{"formula": "FeMnZr", "sg": "P3m1, no. 156", "xc": "r2SCAN", "atomic volume [Å³/atom]": 16}